[GGA-PBEsol] Nb2CuGe (P4/mmm): lowest zone-center optical phonon frequency (negative if imaginary) = 123.3 cm-1
[r²SCAN] TiTaCo2Si2 (No. 38): lowest zone-center optical phonon frequency (negative if imaginary) = 93.51 cm-1
[r²SCAN] GaAl2B2N5 (No. 44), at 2 gigapascals: lowest zone-center optical phonon frequency (negative if imaginary) = 184.4 cm-1, lattice thermal conductivity (κ_xx + κ_yy + κ_zz)/3 at 300 K = 50.22 W/m-K, average κ_L at 300 K (isotopically pure) = 52.30 W/m-K
[DFT-LDA] NiCu2Sn (P4/mmm): lowest zone-center optical phonon frequency (negative if imaginary) = 126.6 cm-1
[r²SCAN] CdZnGeO4 (No. 26): lowest zone-center optical phonon frequency (negative if imaginary) = -51.30 cm-1
[HSE] Pb4SSe2Te (No. 160), at 4 gigapascals: lowest zone-center optical phonon frequency (negative if imaginary) = 41.37 cm-1
[GGA-PBEsol] ilmenite-type sodium niobium oxide (No. 148): lowest zone-center optical phonon frequency (negative if imaginary) = 158.5 cm-1, lattice thermal conductivity (κ_xx + κ_yy + κ_zz)/3 at 300 K = 4.511 W/m-K, κ_ph(300 K) perpendicular to the c axis = 5.514 W/m-K, phonon thermal conductivity along the c-axis at 300 K = 2.506 W/m-K, average κ_L at 300 K (isotopically pure) = 4.512 W/m-K
[GGA-PBEsol] cubic CsHgCl3 (No. 221): lowest zone-center optical phonon frequency (negative if imaginary) = 36.37 cm-1
[r²SCAN] Hg2SiTe4 (No. 121): lowest zone-center optical phonon frequency (negative if imaginary) = 32.14 cm-1, average κ_L at 300 K (isotopically pure) = 0.968 W/m-K
[r²SCAN] NaBa4AuC2O10 (No. 121), at 12 gigapascals: lowest zone-center optical phonon frequency (negative if imaginary) = 43.46 cm-1, mean clamped-ion dielectric constant = 3.610, directionally averaged long-wavelength refractive index = 1.900, extraordinary minus ordinary refractive index = -0.026
[GGA-PBEsol] RuCoNiAl3 (No. 99), +2% (110) biaxial strain: lowest zone-center optical phonon frequency (negative if imaginary) = 125.2 cm-1
[r²SCAN] Au2AsPSe8 (No. 5): lowest zone-center optical phonon frequency (negative if imaginary) = -32.98 cm-1